Computed values

r²SCAN+rVV10 gives the band of the umbrella of CH3 bonded to Si (3 modes per cell) at the reacting site before the step O-SiMe3* + SiH2Cl2 → O-SiH2Cl* + SiMe3Cl (earlier: SiMe3(NMe2) binds at O-H and loses NMe2 as HNMe2) on hydroxylated (101) face of α-cristobalite SiO2 with 4.9 OH nm⁻² present as single silanols (in-plane cell area of 1.6 nm²) (remark: such values missed their lab check in r2SCAN+rVV10) an intensity-weighted band center in the harmonic approximation of 1272 1/cm and a harmonic frequency with H replaced by D of 1013 1/cm.